borophosphosilicate glass (Si28B6P4O75, B:P:Si = 3:2:14), reaction P-O + CH3OH → P-OCH3 + H-O of one molecule with one P-O bond, in the product state for a representative 1.59 Å P–O bond, attacked P coordinated by 4 O, leaving O by 1 P and 1 Si at 129° to the bond by r²SCAN+rVV10 (remark: the glass is a bond-switching model) → QTAIM charge of the attacked P center 3.76 e, Bader charge of the leaving oxygen -1.46 e, net Bader charge on the reacting molecule's O -1.37 e, net atomic charge of the transferred H from Bader analysis 0.65 e